First-principles data

* ScNiO3 (P4mm): MACE-MPA-0 (machine-learned potential) (remark: doubtful: it relaxed to a cell whose proportions differ from the given one's by over 8%; without LO-TO splitting) maximum zone-center phonon frequency (no LO-TO splitting) 607 cm^-1